First-principles data

At the PET-OMAD-S (machine-learned potential) level, orthorhombic TiPtSi2 in Pmn21 shows a ΔHf of -0.7 eV atom⁻¹.

At the vdW-DF-cx level, MnFe2PdNi8 in P4mm (remark: doubtful: it includes the strain energy of another functional's geometry) shows a ΔHf of -0.1 eV atom⁻¹.